Calculated properties

rutile GeO2 [No. 136], nitrogen–vacancy defect pair (N_O–V_O), charge 0, spin 1/2, about C2v symmetry, nucleus: Ge with 1 N at 1.80 Å and 4 O at 1.82 to 1.93 Å, 3.65 Å from the atom with the most spin, mean of 2 alike | hybrid DFT (HSE06) (remark: this charge is never the stable one) | nuclear quadrupole coupling constant CQ of ⁷³Ge: 64.9 MHz | asymmetry parameter η: 0.14 | atomic spin population (Voronoi partitioning): 0.144 electrons | spin-up minus spin-down s occupation in the atom's PAW sphere: 0.019 electrons | site-projected net spin of p character (PAW sphere): 0.029 electrons | atomic d spin population ρd (PAW sphere): 0.011 electrons